gas-phase reaction MnCp(CO)2(CNMe) → MnCp(CO)(CNMe) + CO, CNMe: methyl isocyanide; a collision-limit estimate on ωB97M-V//PBE0-D3(BJ) (remark: not checked against measurements; unsure, as CCSD(T) disagrees); log10 of an upper bound on the high-pressure rate constant in s⁻¹ at 200 °C 1.3; log10 of an upper bound on the high-pressure rate constant in s⁻¹ at 300 °C 4.5; log10 of an upper bound on the high-pressure rate constant in s⁻¹ at 400 °C 6.8
gas-phase reaction Mg(NiPr2)2 → Mg(NiPr2) + NiPr2; a collision-limit estimate on CCSD(T)//PBE0-D3(BJ) (remark: not checked against measurements); log10 of an upper bound on the high-pressure rate constant in s⁻¹ at 200 °C -14.2; log10 of an upper bound on the high-pressure rate constant in s⁻¹ at 300 °C -8.2; log10 of an upper bound on the high-pressure rate constant in s⁻¹ at 400 °C -3.9